Simulation summary

compound & space group & case & theory & ionization energy [eV] \\
\hline
AgAlSeS(010) surface & Cc & S termination above Al, from the bulk band edges & HSE & 6.62 \\
RbBiSiS4(10-2) surface & P2_1/c & Bi termination above 2 S, from the bulk band edges & r²SCAN+rVV10 & 5.70 \\